We ran r²SCAN+SOC on Mo2CuC [P63/mmc] and found that its mean density of states in a window of roughly ±0.2 eV centred on EF is 0.497 states/eV per atom. We ran DFT (r2SCAN) on GaSb [R-3m] (under uniaxial strain of +2% in the [0001] direction) and found that its V/N is 29.4 Å^3/atom. We ran hybrid DFT (HSE06) on SrCuSn [P4/nmm] and found that its mean density of states in a window of roughly ±0.2 eV centred on EF is 0.456 states/eV per atom, its shear modulus (VRH average) is 27.56 GPa, its VRH Young's modulus is 68.04 GPa, its stiffness matrix element C11 is 97.65 GPa, its stiffness matrix element C12 is 18.00 GPa and its stiffness matrix element C13 is 23.02 GPa. We ran DFT (r2SCAN) on LaRh2In2B [P4/mmm] and found that its lowest optical-branch frequency at the BZ center (negative for an imaginary mode) is 81.66 cm⁻¹. We ran DFT (PBEsol) on In4NSb2As [Cm] and found that its V/N is 27.2 Å^3/atom. When LiCa2PSe [P4/mmm] ((001) plane strained biaxially by -3%) is calculated with DFT (r2SCAN), the V/N is 24.7 Å^3/atom. We ran PET-MAD-S 1.6 (machine-learned potential) on In2Ga2P3As [P3m1] and found that its V/N is 23.6 Å^3/atom. When TiCuAl2 [P4/mmm] is calculated with HISS (remark: without LO-TO splitting), the highest optical phonon frequency at Γ is 387 cm⁻¹. We ran MACE-MPA-0 (machine-learned potential) on Lu2Si2Se7 [C2/m] and found that its lowest optical-branch frequency at the BZ center (negative for an imaginary mode) is -95.84 cm⁻¹. We ran DFT (r2SCAN) on TaPd [P4/nmm] ([100] axis strained by +1.6%, remaining dimensions unchanged) and found that its mean density of states in a window of roughly ±0.2 eV centred on EF is 0.514 states/eV per atom, its mean Fermi velocity ⟨vF⟩ is 4.702 10⁵ m/s, its E_strain is 3.591 meV/atom and its longitudinal stress in uniaxial tension (+) or compression (−) is 4.348 GPa. When NaYOsH6 [F-43m] (at 12 GPa) is calculated with DFT (r2SCAN) (remark: without LO-TO splitting), the highest optical phonon frequency at Γ is 2061 cm⁻¹. When CaMg2N2 [P-3m1] (-1.5% uniaxial strain along [0001]) is calculated with DFT (PBEsol), the V/N is 12.9 Å^3/atom. When NbCoGa2 [P4/mmm] (under uniaxial strain of -1% in the [100] direction) is calculated with PBEsol+DMFT, the theoretical bandgap energy is 0.00 eV. When CsNa2P [R-3m] is calculated with SCAN0, the theoretical lowest direct bandgap is 1.607 eV. We ran r²SCAN+SOC on CaPtAsN [P4/nmm] and found that its V/N is 17.0 Å^3/atom. When Au2In3Sn [R3m] is calculated with DFT (r2SCAN), the formation enthalpy is -0.25 eV per atom. When Cu2TlBSe4 [I-4] is calculated with DFT (r2SCAN), the lowest optical-branch frequency at the BZ center (negative for an imaginary mode) is 52.49 cm⁻¹. When Pb5S4Te [I-4m2] is calculated with hybrid DFT (HSE06), the theoretical bandgap energy is 1.01 eV. We ran r²SCAN+D3(BJ) on Sc3Al2GaN6 [P3m1] (remark: without LO-TO splitting) and found that its highest optical phonon frequency at Γ is 804 cm⁻¹. We ran MACE-MPA-0 (machine-learned potential) on TiRh4Al3 [I4/mmm] (remark: without LO-TO splitting) and found that its highest optical phonon frequency at Γ is 347 cm⁻¹. We ran hybrid DFT (HSE06) on V2Pd8NiRu [C2/m] and found that its theoretical bandgap energy is 0.00 eV. We ran DFT (r2SCAN) on LaAgCdSb2 [P3m1] (at p = 3 GPa) and found that its V/N is 27.4 Å^3/atom. When Sc2ZrZn3 [P4/mmm] is calculated with vdW-DF-C09, the mean density of states in a window of roughly ±0.2 eV centred on EF is 0.932 states/eV per atom. We ran SevenNet-0 (machine-learned potential) on ScAlSe2O6F2 [Pm] and found that its V/N is 13.4 Å^3/atom.